First-principles data

Formula	Symmetry	Case	Method	Volumetric change [%]
tetragonal Na2SnPbI6	P4/mmm	under 3 GPa	DFT (PBEsol)	-12.25
trigonal BiTaS2Se2	P3m1	under 4.5 GPa	PBE+D3(BJ)	-8.575
MnVAsP	P3m1	at 3 GPa	DFT (PBEsol)	-2.087
tetragonal CrTeO6	P4mm	under 10 GPa	DFT (PBEsol)	-5.612
tetragonal MgSnO2	P4mm	under 4 GPa	PBE+D3(BJ)	-9.641
tetragonal CaSrTi2O6	P4/mmm	under 6 GPa	DFT (r2SCAN)	-2.906
tetragonal Ca2ScNbO6	P4/mmm	under 1.5 GPa	DFT (PBEsol)	-0.883
MgReSbBi	I4/mmm	at 1 GPa	DFT (PBEsol)	-1.349